Simulation summary

crystal  case  method  result
silicon (Si)  Ir interstitial (Ir_i), net spin moment: 1 μB for charge 0, 0 μB for charge -1  DD-r²SCAN  trap level E_t − E_v (0/-) 0.61 eV; trap depth E_c − E_t (0/-) 0.54 eV
zinc-blende cadmium sulfide  Si substitutional on S (Si_S)  r²SCAN with HSE06 band edges  trap level E_t − E_v (2+/0) 1.18 eV; trap depth E_c − E_t (2+/0) 0.92 eV; trap level E_t − E_v (0/-) 1.56 eV; trap depth E_c − E_t (0/-) 0.55 eV